Calculated properties

cubic niobium(III) nitride (NbN) in Fm3̄m, #225, stretched along [210], otherwise unconstrained
functional: r²SCAN
remark: in r2SCAN the structure is unstable, or nearly so, even before it's strained
length of the most stretched Nb–N bond at 0% tensile strain: 2.206 Å
length of the most stretched Nb–N bond at 1% tensile strain: 2.214 Å
length of the most stretched Nb–N bond at 2.5% tensile strain: 2.228 Å
length of the most stretched Nb–N bond at 3.8% tensile strain: 2.240 Å
length of the most stretched Nb–N bond at 4.4% tensile strain: 2.246 Å
length of the most stretched Nb–N bond at 5% tensile strain: 2.251 Å